Calculated properties

formula  space group  system  method  remark  density of states within about 0.2 eV of the Fermi level [states/eV per atom]
Ba2SrReO6  C2/m  (010) surface, 8.9 Å film  HSE03  doubtful: the average over energy may be far from the value at the Fermi level itself, and can even change the other way  0.344
Zr2S3  C2/m  (010) surface, 16.1 Å film  DFT (PBEsol)  -  0.416
ruthenium metal (Ru)  -  (101̄1) face, thickness t = 10.2 Å  DFT-LDA  -  1.070
monoclinic TaZrHf₂S₈  C2/m  free-standing 2D crystal, layer number N = 1  r2SCAN+D3(BJ)  -  0.397